DFT results

formula	space group	case	method	remark	result
InAlO3	R-3c	-	DFT (PBE)	doubtful: it includes the strain energy of another functional's geometry	formation energy -2.13 eV/atom
orthorhombic disodium peroxide	Immm	-	DFT (PBE)	-	computed smallest direct gap 2.118 eV
tetragonal K₂TaNbS₆	P4/mmm	-	SevenNet-0 (machine-learned potential)	without LO-TO splitting	highest zone-center phonon frequency 336 cm-1
CdZnO2	P3m1	at 10 GPa	DFT (PBEsol)	-	change in volume -7.175 %
rhombohedral CdGeS₃	R3m	keeping the ZnGeS₃ lattice	PBE+D3(BJ)	-	density of states within about 0.2 eV of the Fermi level 0.434 states/eV per atom
trigonal MgBe₂As₂	P-3m1	-	DFT-LDA	-	static dielectric constant 18.1
orthorhombic Ga₂AlSbAs₂	Imm2	-	DFT (PBE)	-	volume 25.9 Å³/atom
cubic titanium(IV) oxide	Fd-3m	+2.25% (001) biaxial strain	DFT-LDA	-	energy relative to the unstrained cell 4.495 meV/atom; mean in-plane stress, positive in tension 1.424 GPa
tetragonal La₂MnCoSi₂	P-4m2	uniaxially strained by +3.6% along [110]	DFT (PBEsol)	doubtful	uniaxial stress, positive in tension 6.237 GPa
rhombohedral Ti₂CN	R-3m	at 2.5 GPa	PET-OMat-S (machine-learned potential)	-	volume 9.8 Å³/atom
tetragonal CuBeP	P4/nmm	-	WC	-	computed band gap 0.00 eV
trigonal KEuPt₂As₂	P-3m1	-	DFT (PBE)	-	largest spin moment on one atom 6.893 μB